Computed values

Se on the P site (site 2 of 3) in monoclinic Nb3AsP2 (space group #5) (1 in 12) was studied in DFT (r2SCAN), where its a-axis length equals 4.785 Å, its lattice constant b equals 11.61 Å, its c-axis lattice parameter equals 7.546 Å, its mean dopant-site bond length (CN = 6) equals 2.605 Å and its per-atom volume change ΔV/V0 equals 0.553 %.